Within r2SCAN+SOC, MnCrSe4 (space group P2/m) is found to have a Mn orbital moment for magnetization along the b axis of 0.030 μB, a Cr orbital moment for magnetization along the b axis of -0.011 μB, an orbital moment μL of Mn for spins parallel to [−0.01 0 1] of 0.026 μB and an orbital moment μL of Cr for spins parallel to [−0.01 0 1] of -0.004 μB. Within r2SCAN+SOC, Ni3Pt (space group Imm2) is found to have a mL(Pt) with spins along the c direction of 0.087 μB and a Pt orbital moment for magnetization along the b axis of 0.082 μB. Within r2SCAN+SOC, LiRhF6 (space group R-3) is found to have an orbital moment μL of Rh for spins parallel to [1 −0.11 0.79] of 0.145 μB, an orbital moment μL of F for spins parallel to [1 −0.11 0.79] of 0.015 μB, an orbital moment μL of Rh for spins parallel to [1 −0.33 −0.21] of 0.136 μB and an orbital moment μL of F for spins parallel to [1 −0.33 −0.21] of 0.013 μB. HfZrCoCu (space group Amm2) was studied in r2SCAN+SOC, where its Co orbital moment for magnetization along the a axis equals 0.045 μB. Within r2SCAN+SOC, ordered K1.5Na0.5FeO4 (space group P-3m1) is found to have an orbital moment μL of Fe for spins parallel to [0.03 0.06 1] of -0.012 μB and a Fe orbital moment for magnetization along the a axis of -0.012 μB. Within r2SCAN+SOC, Ta2MnB2 (space group Immm) is found to have a mL(Mn) with spins along the c direction of 0.026 μB. V3Ru2Rh (space group P4/mmm) was studied in r2SCAN+SOC, where its mL(Ru) with spins along the c direction equals 0.016 μB, its mL(Rh) with spins along the c direction equals 0.005 μB, its Ru orbital moment for magnetization along the a axis equals 0.018 μB and its Rh orbital moment for magnetization along the a axis equals -0.001 μB. Ni5Rh2Pd2 (space group P-1) was studied in r2SCAN+SOC, where its orbital moment μL of Rh for spins parallel to [−0.38 −0.44 1] equals 0.065 μB, its orbital moment μL of Pd for spins parallel to [−0.38 −0.44 1] equals 0.034 μB, its orbital moment μL of Rh for spins parallel to [1 0.46 0.24] equals 0.060 μB and its orbital moment μL of Pd for spins parallel to [1 0.46 0.24] equals 0.032 μB. Within r2SCAN+SOC, ordered Hf0.5Ti1.5Fe (space group P4/mmm) is found to have a mL(Fe) with spins along the c direction of 0.027 μB and an orbital magnetic moment of iron with spins along [110] of 0.033 μB. Within r2SCAN+SOC, Rh2NiSi (space group Fm-3m) is found to have an orbital magnetic moment of rhodium with spins along [1 1 −1] of 0.010 μB and an orbital magnetic moment of rhodium with spins along [1 −1 0] of 0.010 μB. Within r2SCAN+SOC, Hf3MnPt12 (space group P4/mmm) is found to have a mL(Mn) with spins along the c direction of 0.028 μB and an orbital magnetic moment of manganese with spins along [110] of 0.026 μB. VFe5Pt6 (space group Cmmm) was studied in r2SCAN+SOC, where its mL(V) with spins along the c direction equals -0.002 μB and its V orbital moment for magnetization along the a axis equals -0.006 μB. Within r2SCAN+SOC, CoNiPt (space group I4mm) is found to have a mL(Co) with spins along the c direction of 0.098 μB, a mL(Pt) with spins along the c direction of 0.071 μB, an orbital magnetic moment of cobalt with spins along [110] of 0.056 μB, an orbital magnetic moment of nickel with spins along [110] of 0.040 μB and an orbital magnetic moment of platinum with spins along [110] of 0.078 μB. Within r2SCAN+SOC, Fe2Pd6B (space group Fm-3m) is found to have a mL(Fe) with spins along the c direction of 0.069 μB, a mL(Pd) with spins along the c direction of 0.020 μB and a Fe orbital moment for magnetization along the a axis of 0.049 μB. VFe4Ir (space group C2/m) was studied in r2SCAN+SOC, where its orbital moment μL of V for spins parallel to [1 0 0.47] equals -0.009 μB, its orbital moment μL of Ir for spins parallel to [1 0 0.47] equals 0.079 μB, its V orbital moment for magnetization along the b axis equals -0.032 μB and its Ir orbital moment for magnetization along the b axis equals 0.086 μB. Within r2SCAN+SOC, NbNi3Pt4 (space group I4/mmm) is found to have an orbital magnetic moment of niobium with spins along [1 −1 0] of 0.001 μB and a mL(Nb) with spins along the c direction of 0.003 μB. Ca2FeIr2 (space group Immm) was studied in r2SCAN+SOC, where its orbital moment μL of Fe for spins parallel to [−0.27 1 0] equals 0.064 μB. Ti4CrPd3 (space group P4/mmm) was studied in r2SCAN+SOC, where its Cr orbital moment for magnetization along the a axis equals -0.009 μB. Within r2SCAN+SOC, Fe2RhPt (space group P4/mmm) is found to have a Fe orbital moment for magnetization along the a axis of 0.057 μB. MgMnSnF6 (space group P312) was studied in r2SCAN+SOC, where its mL(Mn) with spins along the c direction equals 0.002 μB and its orbital magnetic moment of manganese with spins along [1 −1 0] equals 0.002 μB. SrCr(AsO4)2 (space group C2/m) was studied in r2SCAN+SOC, where its orbital moment μL of Cr for spins parallel to [1 −0.06 0.87] equals -0.042 μB and its orbital moment μL of Cr for spins parallel to [−0.74 −0.05 1] equals -0.029 μB. Within r2SCAN+SOC, ZrCoAs (space group Pnma) is found to have a Co orbital moment for magnetization along the b axis of 0.025 μB and a mL(Co) with spins along the c direction of 0.032 μB. Y3FeIn3Ge2 (space group P-62m) was studied in r2SCAN+SOC, where its mL(Y) with spins along the c direction equals -0.006 μB and its mL(Fe) with spins along the c direction equals 0.065 μB. Mn3Fe (space group Cmcm) was studied in r2SCAN+SOC, where its Fe orbital moment for magnetization along the a axis equals 0.046 μB and its mL(Fe) with spins along the c direction equals 0.043 μB.